First-principles data

According to r²SCAN+rVV10, Y10SiSb5 [#26] has a number of electrons outside the atoms per formula unit of 0.20.

At the DFT (r2SCAN) level, Y3PtN [#63] shows a number of electrons outside the atoms per formula unit of 0.06.